Computed values

compound  symmetry  theory  result
RbNaPaBr6  P-31c  r²SCAN+rVV10  occupied Br 4p band centre relative to the VBM -3.30 eV
Pb<sub>2</sub>Na<sub>2</sub>CsBr<sub>7</sub>  #139  r²SCAN+rVV10  occupied Br 4p band centre relative to the VBM -2.24 eV
ZrCs<sub>2</sub>I<sub>2</sub>Br<sub>4</sub>  #139  r²SCAN+rVV10  occupied Br 4p band centre relative to the VBM -1.87 eV
Ga<sub>2</sub>Ca<sub>2</sub>Se<sub>2</sub>S<sub>3</sub>  #164  r²SCAN+rVV10  occupied S 3p band centre relative to the VBM -1.63 eV
IrBiBr<sub>6</sub>  #5  r²SCAN+rVV10  occupied Br 4p band centre relative to the VBM -2.90 eV
In<sub>3</sub>RbBr<sub>6</sub>  #14  r²SCAN+rVV10  occupied Br 4p band centre relative to the VBM -2.31 eV
Sn<sub>2</sub>PaCs<sub>3</sub>Te<sub>6</sub>  #12  r²SCAN+rVV10  occupied Sn 5s band centre relative to the VBM -5.52 eV; tin 5p occupation number per atom 1.8; tellurium 5s occupation number per atom 1.7; occupied Te 5s band centre relative to the VBM -10.51 eV; tellurium 5p occupation number per atom 4.6; occupied Te 5p band centre relative to the VBM -1.88 eV
AuFr<sub>2</sub>AsCl<sub>6</sub>  #225  r²SCAN+rVV10  occupied Cl 3p band centre relative to the VBM -3.51 eV
VAgP<sub>2</sub>S<sub>6</sub>  #13  r²SCAN+rVV10  occupied S 3p band centre relative to the VBM -3.15 eV
CdDyCsSe<sub>3</sub>  #63  r²SCAN+rVV10  occupied Se 4p band centre relative to the VBM -1.66 eV
K2La6OsI12  P21/c  r²SCAN+rVV10  occupied Os 5d band centre relative to the VBM -2.26 eV; iodine 5p occupation number per atom 5.4; occupied I 5p band centre relative to the VBM -4.04 eV
Ge<sub>3</sub>AsP<sub>2</sub>  #12  r²SCAN+rVV10  occupied As 4p band centre relative to the VBM -3.47 eV; phosphorus 3p occupation number per atom 3.5; occupied P 3p band centre relative to the VBM -3.65 eV
AcHCl<sub>2</sub>  #11  r2SCAN meta-GGA  occupied Cl 3p band centre relative to the VBM -2.13 eV
chalcopyrite CdSiSb<sub>2</sub>  -  r²SCAN+rVV10  occupied Sb 5p band centre relative to the VBM -2.77 eV
Bi3TeBr7  P3m1  r²SCAN+rVV10  occupied Te 5p band centre relative to the VBM -1.21 eV; bromine 4p occupation number per atom 5.4; occupied Br 4p band centre relative to the VBM -1.92 eV
tetragonal K2TiI2Cl4  I4/mmm, No. 139  r²SCAN+rVV10  occupied Cl 3p band centre relative to the VBM -2.38 eV
ThK<sub>2</sub>I<sub>2</sub>Br<sub>4</sub>  #139  r²SCAN+rVV10  occupied I 5p band centre relative to the VBM -0.95 eV; bromine 4p occupation number per atom 5.4; occupied Br 4p band centre relative to the VBM -1.42 eV
MgLaRbTe<sub>3</sub>  #63  r²SCAN+rVV10  occupied Te 5s band centre relative to the VBM -9.77 eV; tellurium 5p occupation number per atom 4.9; occupied Te 5p band centre relative to the VBM -1.34 eV
BeGeAsP  #24  r2SCAN meta-GGA  occupied As 4p band centre relative to the VBM -3.21 eV; phosphorus 3p occupation number per atom 3.6; occupied P 3p band centre relative to the VBM -3.48 eV
AcLi<sub>2</sub>NaAs<sub>2</sub>  #164  r2SCAN meta-GGA  occupied As 4p band centre relative to the VBM -1.55 eV
InBa<sub>11</sub>As<sub>9</sub>  #45  r²SCAN+rVV10  occupied As 4s band centre relative to the VBM -9.37 eV; arsenic 4p occupation number per atom 4.7; occupied As 4p band centre relative to the VBM -1.36 eV
InCaCsCl<sub>6</sub>  #149  r²SCAN+rVV10  occupied Cl 3p band centre relative to the VBM -0.81 eV
RbCmCl<sub>4</sub>  #2  r²SCAN+rVV10  occupied Cl 3p band centre relative to the VBM -1.32 eV
ULi<sub>2</sub>Cs<sub>3</sub>Br<sub>9</sub>  #164  r²SCAN+U  occupied Br 4p band centre relative to the VBM -1.62 eV
PuZn<sub>2</sub>CsBr<sub>8</sub>  #148  r²SCAN+U  occupied Pu 5f band centre relative to the VBM -0.62 eV; bromine 4p occupation number per atom 5.5; occupied Br 4p band centre relative to the VBM -1.68 eV
CdSrGeS<sub>4</sub>  #40  r²SCAN+rVV10  occupied S 3p band centre relative to the VBM -1.94 eV
CdSnCl4  P2/m  r²SCAN+rVV10  occupied Cl 3p band centre relative to the VBM -2.70 eV
ZnTl<sub>2</sub>RbCl<sub>5</sub>  #140  r²SCAN+rVV10  occupied Zn 3d band centre relative to the VBM -5.88 eV; chlorine 3p occupation number per atom 5.6; occupied Cl 3p band centre relative to the VBM -2.06 eV
CuAu-type InCuTe<sub>2</sub>  -  r²SCAN+rVV10  occupied Te 5s band centre relative to the VBM -11.71 eV; tellurium 5p occupation number per atom 4.5; occupied Te 5p band centre relative to the VBM -3.26 eV
NpCd<sub>2</sub>I<sub>8</sub>  #12  r²SCAN+rVV10  occupied I 5p band centre relative to the VBM -1.70 eV
USr<sub>2</sub>Cs<sub>2</sub>Se<sub>6</sub>  #12  r²SCAN+rVV10  occupied Se 4p band centre relative to the VBM -1.25 eV
BaLaCuTe2Se  Cmcm  r²SCAN+rVV10  occupied Se 4p band centre relative to the VBM -2.81 eV